Calculated properties

According to r2SCAN shifted to the HSE06 gap, Li3NpV2S6 (C2/m, No. 12) has a refractive index at 589 nm (along b) of 1.96, a refractive index at 589 nm (nearly perpendicular to the ab plane) of 2.55 and a refractive index at 589 nm (at 4° from a) of 3.09. At the r2SCAN+rVV10 shifted to the HSE06 gap level, Cs3K2AuSb2 (R-3m, No. 166) shows a refractive index at 589 nm (across c) of 2.93 and a refractive index at 589 nm (along c) of 3.92. At the r2SCAN+U shifted to the HSE06 gap level, La2NiCoO6 (R-3, No. 148) shows a refractive index at 589 nm (across c) of 3.27 and a refractive index at 589 nm (along c) of 3.10. According to r2SCAN+U shifted to the HSE06 gap, Co2Fe3Cr(PO4)6 (R3, No. 146) has a refractive index at 589 nm (across c) of 1.26 and a refractive index at 589 nm (along c) of 1.51.